First-principles data

amorphous form of InGaZnO4, O atom (bonded to 3 Ga at 1.88 to 1.94 Å), defect-free, quenched sample 7 by r2SCAN with semicore states (remark: such values missed their lab check; a learned potential made the glass) => quadrupole coupling C_Q of ¹⁷O 6.18 MHz